| Crystal | Space group | Case | Functional | Remark | Result |
|---|---|---|---|---|---|
| rhombohedral lanthanum aluminum oxide | - | (V(Al) + V(O)) complex | r2SCAN | the host may rearrange around v_Al–v_O(+1) | transition level (+/-) above Ev 0.21 eV |
| orthorhombic hafnium triselenide | Cmcm, #63 | - | r²SCAN+rVV10 | - | monolayer IP 5.60 eV; electron affinity EEA of the free-standing monolayer 4.87 eV; monolayer thickness t (top to bottom atomic plane) 6.16 angstrom; interlayer d-spacing of the bulk 9.54 angstrom; min. interlayer contact length 3.86 angstrom |
| fluorite calcium difluoride | - | (O(F) + V(F)) complex | PBE0 | the host may rearrange around O_F–v_F(+2); the host may rearrange around O_F(+1) | pairing energy for O(F)^+ + V(F)^+ ⇌ (O(F)-V(F))^2+ (energy released on pairing) -0.36 eV |
| (10-2) monoclinic rhodium monosilicide surface | P21/c, #14 | terminated by Si over Rh | r2SCAN | - | vertical relaxation of surface silicon (negative towards the centre of the slab) -0.21 angstrom |
| ScNi | Pm-3m | (111) surface, ending in half a plane of Ni over Sc | r2SCAN | - | isotropic surface stress f (tensile positive) 2.1 N/m |
| SrTiO3 | I4/mcm | Br migration by the interstitial mechanism, tetragonal, charge -1 | HSE06 | r2SCAN's barrier changed by +0.34 eV from the smaller supercell to the larger, so it may not be converged in the cell's size | E_mig for 3D diffusion 1.85 eV |
| monoclinic indium gallium zinc oxide | P2/m, #10 | (Li(Zn) + F(i)) complex, compositionally ordered alloy | r2SCAN | Li_Zn–F_i can rearrange into a lower defect | double acceptor level (-/2-) above Ev 0.73 eV |
| (13-3) monoclinic Zn3SeS2 surface | Cc, #9 | terminated by Zn3SeS2 over Zn3SeS2, from the bulk band edges | HSE06 | - | E_vac − E_VBM 6.57 eV |